DFT results

| Crystal | Symmetry | Functional | Remark | Result |
|---|---|---|---|---|
| monoclinic Ca2MnVO6 | P21/m, no. 11 | HSE06 | - | computed Eg (direct) 2.04 eV |
| Nb2Se3 | P21/m | r2SCAN | - | bare intraband plasma frequency ħω_p 1.75 eV; minimum unscreened ħω_p over polarizations 1.23 eV; lowest plasmon energy 21.43 eV; solar energy absorption of an opaque layer 59 %; daylight transmission at 10 nm thickness 36 %; energy width ΔE of the hyperbolic window 0.00 eV |
| hexagonal Zr3Ir2In3 | P-62m, no. 189 | r2SCAN | - | bare intraband plasma frequency ħω_p 3.39 eV; minimum unscreened ħω_p over polarizations 2.21 eV; lowest plasmon energy 14.66 eV; solar energy absorption of an opaque layer 41 %; daylight transmission at 10 nm thickness 18 %; energy width ΔE of the hyperbolic window 0.04 eV |
| hexagonal ordered Sr0.5Ca0.5As | P-62m, no. 189 | r2SCAN+rVV10 | - | interband threshold energy Eib 1.65 eV; solar energy absorption of an opaque layer 68 %; daylight transmission at 10 nm thickness 38 %; energy width ΔE of the hyperbolic window 0.00 eV; average interband ε₂ between 800 and 2500 nm 0.18 |
| BaCr(AsO4)2 | C2/m | r2SCAN+U | - | TCW -9.9 K |
| trigonal YPdTeO6 | P-31c, no. 163 | r2SCAN | - | E_f -1.73 eV/atom |
| tetragonal LiCuIn2S4 | I-4, no. 82 | r2SCAN shifted to the HSE06 gap | - | n(0) 2.40; high-frequency relative permittivity 5.76; real refractive index (589 nm) 2.71; birefringence Δn at long wavelengths 0.038; Δn(589 nm) 0.068; direct optical absorption onset E_onset at 1 μm⁻¹ 2.02 eV |
| trigonal Sr4V2O9 | P-3c1, no. 165 | HSE06 | - | computed Eg (direct) 3.52 eV; computed band gap including spin-orbit coupling 3.50 eV |
| orthorhombic Ti3AuO | Cmcm, no. 63 | r2SCAN | - | ε2 at 0.5 eV excluding the intraband (Drude) term 70; ε2 at 0.75 eV excluding the intraband (Drude) term 49; ε2 at 1 eV excluding the intraband (Drude) term 37; ε2 at 1.25 eV excluding the intraband (Drude) term 31; ε2 at 1.5 eV excluding the intraband (Drude) term 31; ε2 at 2 eV excluding the intraband (Drude) term 25 |
| monoclinic BaOsO4I | C2/m, no. 12 | r2SCAN+rVV10 | - | E_f -1.62 eV/atom |
| tetragonal ThSiS | I4/mmm, no. 139 | r2SCAN | - | g(EF) 0.16 per eV per atom |
| tetragonal NiCu5Zn4 | P4/mmm, no. 123 | r2SCAN | - | ε2 at 3 eV excluding the intraband (Drude) term 6.6; ε2 at 5 eV excluding the intraband (Drude) term 6.8 |
| hexagonal YHfNi2As2 | P63/mmc, no. 194 | r2SCAN | - | Vzz at the Y nucleus 0.62 ×10²¹ V/m²; ηQ(Y) 0.00; Vzz at the Hf nucleus 11.4 ×10²¹ V/m²; ηQ(Hf) 0.00; Hf quadrupolar coupling magnitude 925 MHz; highest Hf NQR frequency 198 MHz |
| Cu14ZnGe | Amm2 | r2SCAN | - | Ge 4p PDOS per atom integrated over occupied states 3.6; normalized first moment of the occupied Ge 4p projected density of states about EF -4.63 eV |
| monoclinic Rb2KBiBr6 | P21/c, no. 14 | r2SCAN+rVV10 shifted to the HSE06 gap | - | RI at 589 nm (vibration direction 8° from a) 1.93; n (λ = 589 nm, E nearly ⊥ ab) 1.93; refractive index nb at 589 nm 1.94 |
| orthorhombic TaNb12Ir3 | Pmmm, no. 47 | r2SCAN | - | minimum Nb–Nb interatomic distance 2.51 Å; dNN(Nb–Ir) 2.87 Å; dNN(Ta–Nb) 2.90 Å |
| rhombohedral CaMg2Cu2Ge2 | R-3m, no. 166 | r2SCAN | - | real part of the dielectric function at 633 nm 13; imaginary relative permittivity (2nk) at 633 nm 15 |
| hexagonal Cs3Nb2Cl9 | P63/mmc, no. 194 | r2SCAN+rVV10 | - | computed VBM–CBM gap 0.79 eV |
| orthorhombic Sr2PtGa3 | Fmmm, no. 69 | r2SCAN | - | E_f -0.70 eV/atom |
| orthorhombic CaFeOSe | Cmc21, no. 36 | r2SCAN | - | Néel temperature 232 K; magnetic transition temperature (MFA) 574 K; TCW -461 K; energy width of the spin-wave spectrum 81 meV; highest magnon speed 29 km/s; minimum spin-wave velocity 8.8 km/s |
| tetragonal Fe4Co3Ir | P4/mmm, no. 123 | r2SCAN | metallic, and in good metals electrons carry most of the heat | bulk/shear modulus ratio 1.96; P-wave velocity VP 5.84 km/s; transverse elastic wave velocity vt 3.22 km/s; mean sound velocity vm 3.59 km/s; ΘD 466 K; minimum lattice thermal conductivity κ_min 1.3 W m⁻¹ K⁻¹ |
| La2MgAg3Ga4 | P-4m2 | r2SCAN | - | abs. cross section per particle volume (small sphere in water, 400–700 nm) 21 μm²/μm³; abs. cross section per particle volume (small sphere in water, 700–1350 nm) 6.2 μm²/μm³ |
| trigonal LaCoSeO6 | P312, no. 149 | r2SCAN+U | - | compression modulus 166 GPa |
| triclinic C16H22N2 | P-1, no. 2 | r2SCAN+rVV10 | - | E_hull 94 meV per atom; atomization energy per atom 4.72 eV/atom; crystal density 1.26 g/cm³ |